DFT results

According to WC, ZnFeP2O7 in P1 (remark: doubtful: it includes the strain energy of another functional's geometry) has an E_mix (ref. Fe2P2O7 and Zn2P2O7, both C2/m) of 10.14 meV per atom.